Within r2SCAN + spin-orbit coupling, holes in ScI3 (space group R-3) is found to have a largest ratio of power factor to scattering time at 300 K of 8.1 ×10¹⁰ W/(m K² s), a largest ratio of power factor to scattering time at 600 K of 20 ×10¹⁰ W/(m K² s) and a largest ratio of power factor to scattering time at 900 K of 28 ×10¹⁰ W/(m K² s).
Holes in wolframite indium orthotantalate (space group P2/c) was studied in HSE06 + spin-orbit coupling, where its largest ratio of power factor to scattering time at 300 K equals 21 ×10¹⁰ W/(m K² s), its largest ratio of power factor to scattering time at 600 K equals 36 ×10¹⁰ W/(m K² s) and its largest ratio of power factor to scattering time at 900 K equals 40 ×10¹⁰ W/(m K² s).
Within r2SCAN + spin-orbit coupling, electrons in CuAl3Se5 (space group P1) is found to have a maximum PF/τ at 300 K with a Seebeck coefficient of at least 100 μV/K in magnitude of 6.4 ×10¹⁰ W/(m K² s).
Within r2SCAN + spin-orbit coupling, holes in Al3Mo (space group C2/m) (remark: The undoped crystal's own electrons and holes change the coefficient by 10 μV/K or more up to 10²⁰ per cm³ at 300 K, up to 10²¹ at 600 K and up to 10²¹ at 900 K, and the second set's often at heavier doping and lower temperature too. Those values, of which some even have their sign reversed, hang on the overlap, and on giving electrons and holes the same relaxation time. HSE06 gives these bands a gap of 0.09 eV) is found to have a largest ratio of power factor to scattering time at 300 K of 6.2 ×10¹⁰ W/(m K² s), a largest ratio of power factor to scattering time at 600 K of 7.8 ×10¹⁰ W/(m K² s) and a largest ratio of power factor to scattering time at 900 K of 6.1 ×10¹⁰ W/(m K² s).